RPBE predicts that diffusion of the pair of substitutional As and a vacancy on Si sites along the (112)[1-10] symmetric tilt grain boundary in C11b WSi2 (remark: not checked against measurements) has an energy change on moving the defect from bulk WSi2 to the boundary (negative if energetically favourable) of -1.70 eV.